When In₅Ga₂ (P1̄) is calculated with r²SCAN, the main component Vzz of the EFG tensor at Ga is 2.72 ×10²¹ V/m², the gallium electric field gradient (EFG) asymmetry parameter is 0.83, the Ga NQCC (absolute value) is 11.2 MHz and the highest zero-field quadrupole resonance frequency of the Ga nuclei is 6.24 MHz.